Computed values

We ran r2SCAN on HSE06 geometries on interstitial carbon (C_i) in Ge (at the measured lattice, charge +1, spin 1/2, about C2v symmetry, nucleus: Ge with 4 Ge at 2.44 to 2.45 Å, 7.31 Å from the atom with the most spin, mean of 4 alike) (remark: the isotropic part lacks core polarization) and found that its isotropic hyperfine coupling A_iso of the ⁷³Ge nucleus is -1.64 MHz and its ⁷³Ge anisotropic hf coupling A_aniso (A∥ = A_iso + 2A_aniso) is -0.25 MHz.
When the nitrogen-nitrogen pair (NO–NO) in argutite (GeO2) (charge -1, spin 1/2, about C1 symmetry, nucleus: Ge with 5 O at 1.89 to 1.90 Å and 1 N at 1.92 Å, 1.92 Å from the atom with the most spin) is calculated with r2SCAN on HSE06 geometries (remark: the isotropic part lacks core polarization), the isotropic hyperfine coupling A_iso of the ⁷³Ge nucleus is 14.6 MHz and the ⁷³Ge anisotropic hf coupling A_aniso (A∥ = A_iso + 2A_aniso) is 0.46 MHz.
We ran r2SCAN on HSE06 geometries on interstitial vanadium (V, which isn't a vacancy) in zinc-blende SiGe (space group F-43m) (an ordered alloy, charge +2, spin 3/2, about Td symmetry, nucleus: Ge with 4 Si at 2.40 to 2.46 Å and 1 V at 2.82 Å, 2.82 Å from the atom with the most spin, mean of 6 alike) (remark: the isotropic part lacks core polarization) and found that its isotropic hyperfine coupling A_iso of the ⁷³Ge nucleus is -0.78 MHz and its ⁷³Ge anisotropic hf coupling A_aniso (A∥ = A_iso + 2A_aniso) is -1.44 MHz.